Computed values

With HSE06, we obtain for triclinic C26H22MnN12 (P-1) a calculated band gap of 3.16 eV.
With r2SCAN, we obtain for tetragonal As2GdMn2O2Pu (P4mm) a permittivity at 633 nm (ε1) of 13 and a permittivity at 633 nm (ε2) of 5.7.
Calculations on orthorhombic iron silicide (Fe2Si3) (Pbcn) with HSE06 yield a calculated band gap of 1.29 eV.
Calculations on trigonal rubidium bismuth tin bromide (RbBiSnBr6) (P312) with r2SCAN+rVV10 shifted to the HSE06 gap yield a refractive index at long wavelengths of 2.04, an electronic permittivity of 4.18, a refractive index at 589 nm of 2.15, a birefringence at long wavelengths of 0.019, a birefringence at 589 nm of 0.026 and a Abbe number of 13.
With r2SCAN, we obtain for hexagonal AlVO4 (aluminum vanadate) (P63mc) a mean electron mass of 3.90 m_e.
With r2SCAN, we obtain for orthorhombic Cr2Ni6Rh intermetallic (Fmmm) a nearest neighbours (Ni–Ni) of 2.44 Å and a nearest neighbours (Cr–Rh) of 2.52 Å.
With r2SCAN shifted to the HSE06 gap with spin–orbit coupling, we obtain for tetragonal BiTaO4 (bismuth tantalate) (I41/a) an onset of direct absorption at 1 per μm of 4.20 eV, a calculated onset above band gap of 0.18 eV, an onset of direct absorption at 10 per μm of 4.29 eV, a direct absorption at 589 nm of 0.00 per μm and an efficiency of an ideal solar cell 0.5 μm thick by direct absorption of 0.0 %.
With r2SCAN+U, we obtain for orthorhombic zinc vanadium oxide (ZnV3O7) (Pnma) a log moment slope with log volume of 0.15 and a hydrostatic bulk modulus of 76.3 GPa.